HSEsol predicts that the GdTlSe2(11-20) surface (R-3m) (thickness t = 8.3 Å) (remark: doubtful: it includes the strain energy of another functional's geometry) has a surface energy of 0.62 J/m².
optB88-vdW gives the Ir3Zn2(10-11) surface (R-3m) (thickness t = 4.7 Å) (remark: doubtful: it includes the strain energy of another functional's geometry) a surface energy of 2.23 J/m².
PBEsol+SOC gives the (100) surface of Pt4Ni3Sn (I4/mmm) (3.9 Å film) a surface energy of 2.05 J/m².
HSE06 predicts that the ScPd2Cu(100) surface (I4/mmm) (thickness t = 4.0 Å) (remark: doubtful: it includes the strain energy of another functional's geometry) has a surface energy of 1.60 J/m².
MACE-MPA-0 (machine-learned potential) predicts that the Nb3In(110) surface (P4/mmm) (thickness t = 7.2 Å) has a surface energy of 1.58 J/m².
rev-vdW-DF2 predicts that the (11-20) surface of SrCaAu2Ga2 (P-3m1) (6.8 Å film) (remark: doubtful: it includes the strain energy of another functional's geometry) has a surface energy of 1.08 J/m².
LDA gives the Sc5GaTe4(100) surface (I4/m) (thickness t = 9.1 Å) (remark: doubtful: it includes the strain energy of another functional's geometry) a surface energy of 1.03 J/m².
HSE06 predicts that the (010) surface of RuSb (Pnma) (7.6 Å film) (remark: doubtful: it includes the strain energy of another functional's geometry) has a surface energy of 1.75 J/m².
HSE03+SOC gives the BaIrIn2(001) surface (Cmcm) (thickness t = 12.1 Å) (remark: doubtful: it includes the strain energy of another functional's geometry) a surface energy of 0.76 J/m².
PBEsol gives the Ga5AlP4As2(010) surface (Cm) (thickness t = 17.5 Å) a surface energy of 0.76 J/m².
r2SCAN+SOC predicts that the Ir2In5(001) surface (C2/c) (thickness t = 11.4 Å) (remark: doubtful: it includes the strain energy of another functional's geometry) has a surface energy of 1.12 J/m².
HSE06 gives the ordered In0.8Al0.2P0.8Sb0.2(010) surface (Imm2) (thickness t = 8.4 Å) a surface energy of 0.61 J/m².
optB88-vdW gives the (110) surface of BaSr4Ca8 (C2/m) (5.2 Å film) (remark: doubtful: it includes the strain energy of another functional's geometry) a surface energy of 0.49 J/m².
r2SCAN+SOC gives the (110) surface of HfTiTaPd (P4mm) (9.1 Å film) (remark: doubtful: it includes the strain energy of another functional's geometry) a surface energy of 2.10 J/m².
HISS predicts that the (100) surface of ZrWCoSi2 (I-4m2) (5.6 Å film) (remark: doubtful: it includes the strain energy of another functional's geometry) has a surface energy of 2.37 J/m².
r2SCAN gives the Pd8Te(100) surface (I4/mmm) (thickness t = 8.3 Å) a surface energy of 1.57 J/m².
PET-OMat-S (machine-learned potential) predicts that the Rb2LiCoCl6(11-20) surface (P-3m1) (thickness t = 13.7 Å) has a surface energy of 0.15 J/m².
vdW-DF2 gives the SrGaN(100) surface (P4/nmm) (thickness t = 13.2 Å) (remark: doubtful: it includes the strain energy of another functional's geometry) a surface energy of 0.85 J/m².
PBEsol predicts that the Sr2Zr2Sb2OF2(100) surface (I4/mmm) (thickness t = 6.5 Å) has a surface energy of 1.06 J/m².
r2SCAN+rVV10 gives the Ti4Ag3(110) surface (I4/mmm) (thickness t = 6.1 Å) a surface energy of 2.12 J/m².
N12 gives the ZrNiAuAl(10-10) surface (P-3m1) (thickness t = 11.0 Å) (remark: doubtful: it includes the strain energy of another functional's geometry) a surface energy of 2.16 J/m².
GAM gives the AuAg5(10-10) surface (P-62m) (thickness t = 8.6 Å) (remark: doubtful: it includes the strain energy of another functional's geometry) a surface energy of 0.72 J/m².
r2SCAN+D4 gives the delafossite CuGaO2(10-10) surface (thickness t = 6.9 Å) a surface energy of 2.16 J/m².
WC gives the CuAlSeTe(010) surface (Cc) (thickness t = 4.1 Å) (remark: doubtful: it includes the strain energy of another functional's geometry) a surface energy of 0.42 J/m².
r2SCAN+rVV10 predicts that the Pd4NiIn5(101) surface (P4/mmm) (thickness t = 12.6 Å) has a surface energy of 1.56 J/m².
r2SCAN+D3(BJ) gives the BaAl2Te4(100) surface (P4/nbm) (thickness t = 4.2 Å) (remark: doubtful: it includes the strain energy of another functional's geometry) a surface energy of 0.31 J/m².
rVV10 gives the (110) surface of FePt2 (I4/mmm) (9.6 Å film) (remark: doubtful: it includes the strain energy of another functional's geometry) a surface energy of 2.20 J/m².
SevenNet-0 (machine-learned potential) gives the Ti2V3Si4(010) surface (P21/c) (thickness t = 6.4 Å) a surface energy of 2.31 J/m².
WC predicts that the HgZn2SSe2(010) surface (Cm) (thickness t = 4.0 Å) has a surface energy of 0.37 J/m².
HISS gives the PtAg2(10-11) surface (P-3m1) (thickness t = 11.4 Å) (remark: doubtful: it includes the strain energy of another functional's geometry) a surface energy of 1.28 J/m².
SevenNet-l3i5 (machine-learned potential) gives the Y6RuGa2(10-10) surface (P-62m) (thickness t = 13.4 Å) a surface energy of 0.77 J/m².
PET-OMat-S (machine-learned potential) gives the AuZn(001) surface (P213) (thickness t = 7.5 Å) a surface energy of 0.65 J/m².